First-principles data

At the r2SCAN+rVV10 level, wurtzite Al0.75Sc0.25N with Gd on 16.7% of the cation sites (stress-free, one quasi-random Al28Sc12Gd8N48 cell, uniform polarization reversal through the layered hexagonal structure) (remark: 4f levels left out) shows a cell volume per cation at the saddle point of 23.97 Å3, a transition-state c/a ratio of 1.275 and a calculated electronic band gap (at the transition state) of 1.6 eV.

According to r2SCAN+rVV10, Mg-Mo co-doped wurtzite GaN with 6.25% Mg and 2.08% Mo on the cation sites (cell and ions relaxed to zero stress, single Ga44Mg3MoN48 SQS cell) has a volume per cation site of 22.91 Å3, a unit-cell c/a ratio of 1.623 and a ⟨u⟩ of 0.3778.

According to r2SCAN+rVV10, wurtzite AlN doped with 8.33% In on the cation sites ((0001) film under -2% biaxial strain, one quasirandom Al44In4N48 supercell, lowest of the unconstrained polarization-reversal paths found, 48 f.u. reversed) has a cell volume per cation at the saddle point of 21.31 Å3, a transition-state c/a ratio of 1.692 and a calculated electronic band gap (at the transition state) of 3.6 eV.

At the r2SCAN+rVV10 level, antipolar o-Hf0.5Zr0.5O2 (Pbca) (coherent with the (001) plane of the polar phase at 0% biaxial strain, in its own most stable orientation, one SQS supercell (Hf16Zr16O64)) shows a volume per cation site of 33.19 Å3 and a (σxx + σyy)/2 with z along the plane normal, tensile positive of -0.6 GPa.

At the r2SCAN+rVV10 level, polar orthorhombic (Pca21) HfO2 with uncompensated vacancies on 1.56% of the O sites ((001) film at -2% biaxial strain, Hf32O63 cell, uniform polarization reversal with oxygen crossing the cation planes, through Pbcm) shows a cell volume per cation at the saddle point of 31.79 Å3 and a calculated electronic band gap (at the transition state) of 2.5 eV.

At the r2SCAN+rVV10 level, wurtzite GaN with Sc on 50% of the cation sites ((0001) film at -2% biaxial strain, one quasi-random Ga24Sc24N48 cell, lowest unconstrained path found for polarization reversal in 48 formula units) shows a cell volume per cation at the saddle point of 25.48 Å3, a transition-state c/a ratio of 1.615 and a calculated electronic band gap (at the transition state) of 2.9 eV.

According to r2SCAN+rVV10, polar orthorhombic (Pca2_1) ZrO2, Ce on 12.5% of cation sites, dopants filling adjacent cation planes in turn, planes normal to the polar phase's c axis (Zr28Ce4O64 cell at zero stress, coherent polarization reversal via the tetragonal structure) has a cell volume per cation at the saddle point of 34.82 Å3 and a calculated electronic band gap (at the transition state) of 2.4 eV.

At the r2SCAN+rVV10 level, HfO2 in the polar orthorhombic Pca2_1 structure with Al replacing 12.5% and Ge replacing 6.25% of the cations, charge-balanced by vacancies on 3.12% of the O sites (cell and ions relaxed to zero stress, single Hf26Al4Ge2O62 SQS cell) (remark: the polar phase is strongly distorted) shows a volume per cation site of 32.39 Å3 and a mean anion polar displacement (fluorite reference) of 0.147 Å.

According to r2SCAN+rVV10, baddeleyite-type (P21/c) Hf0.5Zr0.5O2 with 3.12% of O sites left empty and no charge compensation of the vacancies (coherent with the (111) plane of the polar phase at 0% biaxial strain, in its own most stable orientation, one SQS supercell (Hf16Zr16O62)) (remark: the monoclinic phase is strongly distorted) has a volume per cation site of 35.16 Å3 and a (σxx + σyy)/2 with z along the plane normal, tensile positive of 3.5 GPa.

At the r2SCAN+rVV10 level, Y-doped polar orthorhombic ZrO2 (Pca2₁) with Y on 6.25% of cation sites and charge-compensating vacancies on 1.56% of O sites (coherent with the (111) plane of the polar phase at -2% biaxial strain, in its own most stable orientation, one SQS supercell (Zr30Y2O63)) shows a volume per cation site of 33.55 Å3 and a (σxx + σyy)/2 with z along the plane normal, tensile positive of -7.5 GPa.

According to r2SCAN+rVV10, Y-doped polar orthorhombic Hf0.5Zr0.5O2 (Pca2₁) with Y on 6.25% of cation sites and charge-compensating vacancies on 1.56% of O sites (unstressed, a single quasi-random Hf15Zr15Y2O63 supercell, uniform P reversal in which polar and spacer layers trade places) has a cell volume per cation at the saddle point of 33.85 Å3 and a calculated electronic band gap (at the transition state) of 4.1 eV.

According to r2SCAN+rVV10, Sc-substituted wurtzite AlN (41.7% of all cation sites) with neighboring c-plane cation layers filled one by one (free of stress, Al28Sc20N48 per cell, coherent 180° polarization switching through the hexagonal layered form) has a cell volume per cation at the saddle point of 23.11 Å3, a transition-state c/a ratio of 1.349 and a calculated electronic band gap (at the transition state) of 2.9 eV.

At the r2SCAN+rVV10 level, AlN, layered hexagonal, buckling suppressed by constraint, Lu dopant on 50% of cation sites (cell and ions relaxed to zero stress, single Al24Lu24N48 SQS cell) shows a volume per cation site of 25.25 Å3 and a unit-cell c/a ratio of 1.271.

According to r2SCAN+rVV10, wurtzite AlN doped with 16.7% B on the cation sites ((0001) film under +2% biaxial strain, one quasirandom Al40B8N48 supercell, lowest of the unconstrained polarization-reversal paths found, 48 f.u. reversed) has a cell volume per cation at the saddle point of 19.87 Å3, a transition-state c/a ratio of 1.573 and a calculated electronic band gap (at the transition state) of 4.3 eV.

At the r2SCAN+rVV10 level, tetragonal (P42/nmc) Hf0.5Zr0.5O2 with Be on 9.38% of the cation sites and compensating vacancies on 4.69% of the O sites (stress-free, one quasi-random Zr15Hf14Be3O61 cell) shows a volume per cation site of 32.89 Å3.

According to r2SCAN+rVV10, polar orthorhombic HfO2 (space group Pca2_1) with 12.5% of the cations replaced by Y and 12.5% by Nb (zero external stress, single Hf24Y4Nb4O64 SQS cell, concerted ferroelectric switching by O migration across the cation layers via Pbcm) has a cell volume per cation at the saddle point of 32.88 Å3 and a calculated electronic band gap (at the transition state) of 3.5 eV.